* ZrHfNbN3 (space group P3m1), -2.25% biaxial strain in the (0001) plane, other dimensions held: r2SCAN calculated band gap 0.00 eV
* tetragonal BeLi<sub>2</sub>Cl<sub>4</sub> (space group I-42m), keeping the BeLi<sub>2</sub>Br<sub>4</sub> lattice: HSE06 calculated band gap 6.84 eV
* tetragonal Pb<sub>2</sub>CaAsBr<sub>2</sub>Cl (space group P4/mmm), keeping the Pb<sub>2</sub>CaSbBr<sub>2</sub>Cl lattice: HSE06 calculated band gap 0.00 eV
* monoclinic Hg<sub>3</sub>NBr<sub>3</sub> (space group Pm): AM05 calculated band gap 0.54 eV
* rhombohedral carbon dioxide (space group R-3c), at 2 GPa: r²SCAN+rVV10 calculated band gap 7.43 eV
* cubic CuInGa<sub>4</sub>O<sub>8</sub> (space group F-43m): PBEsol calculated band gap 0.00 eV
* hexagonal Ti<sub>6</sub>Zn<sub>2</sub>C (space group P-62m): LDA calculated band gap 0.00 eV
* monoclinic Pb<sub>3</sub>SSe<sub>2</sub> (space group C2/m): HSE06 calculated band gap 0.82 eV